MgMnAu2 in No. 225 / r2SCAN+rVV10 / DOS near EF (about ±0.2 eV) 0.356 states/eV per atom / average electron speed at the Fermi level 10.34 10⁵ m/s / spin polarization near EF -26.06 % / max. atomic spin moment ms 4.310 μ_B
Ru2CoAl2(001) slab in No. 139, 21.1-Å-thick slab / HSE06 / DOS near EF (about ±0.2 eV) 0.130 states/eV per atom / spin polarization near EF 85.84 % / max. atomic spin moment ms 2.454 μ_B
hexagonal PdTe(10-10) slab, 3.6-Å-thick slab / rev-vdW-DF2 / DOS near EF (about ±0.2 eV) 0.636 states/eV per atom
IrCu3Al6, (11-20) film, about 8 Å thick, with Ga for the outermost Al / LDA / DOS near EF (about ±0.2 eV) 0.268 states/eV per atom
Zr3Ta2AlC2 in No. 156 / PBEsol / DOS near EF (about ±0.2 eV) 0.646 states/eV per atom
Pt5Cu(100) slab in No. 12, 11.6-Å-thick slab / PBEsol / DOS near EF (about ±0.2 eV) 1.291 states/eV per atom
Nb2Al3(110) slab in No. 12, 9.7-Å-thick slab / r2SCAN / DOS near EF (about ±0.2 eV) 0.543 states/eV per atom
Sc3AgIn2 in P-3m1, (10-10) surface, 4.3 Å film / PBEsol / DOS near EF (about ±0.2 eV) 1.224 states/eV per atom
ScTiCo2(110) slab in No. 225, 8.5-Å-thick slab / LDA / DOS near EF (about ±0.2 eV) 0.727 states/eV per atom / max. atomic spin moment ms 0.002 μ_B
TiPt2Ga in P63/mmc, (10-10) surface, 3.6 Å film / TASK / DOS near EF (about ±0.2 eV) 0.869 states/eV per atom
Ti2ZnN in P63/mmc / PBEsol / DOS near EF (about ±0.2 eV) 0.532 states/eV per atom
V3W(110) slab in No. 225, 10.6-Å-thick slab / PBEsol / DOS near EF (about ±0.2 eV) 1.266 states/eV per atom
Ti5Ru4Ga in P4/mmm, (110) surface, 6.5 Å film / PBEsol / DOS near EF (about ±0.2 eV) 0.930 states/eV per atom
MgY4In3(100) slab in No. 139, 13.1-Å-thick slab / N12 / DOS near EF (about ±0.2 eV) 0.916 states/eV per atom
Rh2PdSn in I4/mmm / r2SCAN / DOS near EF (about ±0.2 eV) 1.253 states/eV per atom / average electron speed at the Fermi level 2.732 10⁵ m/s
La8AgCu2(110) slab in No. 12, 9.9-Å-thick slab / N12 / DOS near EF (about ±0.2 eV) 1.617 states/eV per atom